TaAg3Se2S2 (Cmm2, no. 35) | r²SCAN+rVV10 | rms displacement along one axis at 0 K (Ag): 0.054 Å | rms displacement along one axis at 0 K (Ta): 0.034 Å | rms displacement along one axis at 0 K (Se): 0.047 Å | rms displacement along one axis at 0 K (S): 0.054 Å
MoSe2 (P-6m2, no. 187) | r²SCAN and r²SCAN+rVV10 (remark: signs depend on the cell's orientation) | Pockels coefficient (r22): -0.01 pm/V